Simulation summary

## phenacite-type trigermanium tetranitride, (10-10) face
r2SCAN+rVV10 results
remark: may be polar
surface energy: 1.94 J/m²

## CsRh<sub>2</sub>Si<sub>2</sub> (space group #139)
PBE results
computed band gap: 0.00 eV

## Si:P ([P] = 8.5×10¹⁴ cm⁻³)
VASP (PBEsol) results
remark: the next with an even envelope
splitting to the next level: 7.21 meV

## YBi<sub>3</sub>O<sub>4</sub>Cl<sub>4</sub> (space group #25)
r2SCAN+D4 results
holes' least distance to the next band, among the states near their edge: 0.21 eV
hole mass in the lightest direction: 0.76 mₑ
hole mass in the heaviest direction: 48.05 mₑ
holes' distance to the next band at their edge: 0.32 eV

## GaAlAsI (space group #63)
r2SCAN+rVV10 results
volume: 28.2 Å³ per atom

## Li<sub>2</sub>CeP<sub>2</sub> (space group #164)
r2SCAN results
formation energy: -1.15 eV per atom

## InP (thickness 0.8 µm, doping 1e16 cm⁻³)
PBEsol results
energy above the binaries: 0.0 meV per atom

## Si: the Si(001) surface with 1 As, 2 B and 1 H added, structure b623df
Our DFT code (PBEsol) results
energy from the start: -4.42 eV

## Cs-Rh-Pt-Pb compound CsRhPtPb2 (space group #119)
PBE results
density: 9.14 g/cm³
energy above competing phases: 30 meV/atom
cohesive energy: 3.74 eV/atom
states at Fermi level: 0.29 per eV per atom

## TiN/HfO<sub>2</sub> (2.75 nm)/SiO<sub>2</sub> (0.4 nm) stack with 2 Al in the cap plane, 3 vacancies in the oxygen plane and 4 vacancies in the contact plane
PBEsol rigid separation results
work of separation: 7.88 J/m²

## 2H-NbSe2 (space group P63/mmc)
optB86b-vdW results
formation energy: -0.88 eV per atom

## LaHoAl<sub>4</sub> (space group #216), H<sub>i</sub> center
r2SCAN results
remark: 4f moments left out
binding energy of one added H atom: -0.11 eV
volume that one added H atom takes up: 3.7 Å³
change of the cell's net moment with one H atom added: 0.00 μB

## rhombohedral antimony(III) iodide, (0001) face
HSE06, with the vacuum from r2SCAN+rVV10 results
ionisation energy by HSE06: 6.46 eV
electron affinity by HSE06: 3.82 eV

## Dy2Ni3B6 (space group Cmmm)
r2SCAN results
remark: 4f moments left out; the magnetic order is undecided
largest atomic moment: 0.29 μB
magnetisation: 0.05 T
size of the spin polarisation at Fermi level: 17 %
lead of parallel spins over the best other order: 4 meV per magnetic atom

## ThSn3N (space group P4/nmm), no spin
r2SCAN results
density: 7.74 g/cm³
cohesive energy: 4.80 eV/atom
states at Fermi level: 0.246 per eV per atom

## Ta<sub>3</sub>O<sub>4</sub>F<sub>7</sub> (space group #12), (001) face
r2SCAN+rVV10 results
surface energy: 0.10 J/m²

## Cs<sub>2</sub>ThB<sub>6</sub>O<sub>12</sub> (space group #148)
r2SCAN+rVV10 results
density: 4.16 g/cm³
energy above competing phases: 36 meV/atom
cohesive energy: 6.63 eV/atom

## OV⁰ defect in cubic SiC with one carbon atom in a back position at a strain of (+1.2, +0.6, +1)%
ΔSCF r2SCAN results
zero-phonon line: 1.025 eV

## Ba<sub>2</sub>Pa<sub>6</sub>OsIr (space group #225), (110) face
r2SCAN results
remark: perhaps lowered by a distortion
surface energy: 0.56 J/m²

## La<sub>2</sub>Rh<sub>2</sub>Ga (space group #64)
r2SCAN results
magnetic moment: 0.00 μB per atom

## In2PAs on Al3GaSb4 at −1.7% strain, cation first
PBEsol results
size of the barrier's strain: 0.995 %

## Dy<sub>6</sub>Ni<sub>16</sub>Ge<sub>7</sub> (space group #225), H<sub>i</sub> center
r2SCAN results
remark: 4f moments left out
binding energy of one added H atom: 1.26 eV
volume that one added H atom takes up: -1.3 Å³
change of the cell's net moment with one H atom added: 0.00 μB

## PaNi<sub>2</sub>Si<sub>2</sub> (space group #139)
r2SCAN results
volume: 14.8 Å³ per atom

## Hf<sub>2</sub>CS MAX phase
r2SCAN+rVV10 results
volume: 14.7 Å³ per atom

## PbHfS3 (space group Pnma)
r2SCAN results
magnetic moment: 0.00 μB per atom

## Cs<sub>4</sub>LiSiO<sub>4</sub> (space group #81)
PBE results
magnetic moment: 0.00 μB per atom

## VOs2Be (space group Fm-3m)
r2SCAN results
magnetic moment: 0.00 μB per atom

## CaAu<sub>12</sub>Pb<sub>3</sub>Bi<sub>2</sub> (space group #156), (10-10) face
r2SCAN results
surface energy: 0.71 J/m²

## BaNi<sub>2</sub>Si<sub>2</sub> (space group #139), (001) face, no spin
r2SCAN results
work function: 1.38 eV

## CsSnBr<sub>2</sub>Cl (space group #62), gap: HSE06
the Bethe-Salpeter equation (on r2SCAN's bands, from HSE06's gap) results
photon energy of the first bright exciton (counted from HSE06's gap): 3.16 eV

## In knocked out of InP at −2% strain
VASP (LDA) results
displacement threshold: 10.9 eV
energy of the Frenkel pair: 4.54 eV
barrier against return: 0.604 eV
pair's relaxation volume: -14.1 Å³

## hexagonal YAlO3 (space group P63/mmc)
r2SCAN, with faces that PET-OMat relaxed and DFT didn't results
formation energy of a 5 nm particle, from slabs that a learned potential alone relaxed: -3.428 eV per atom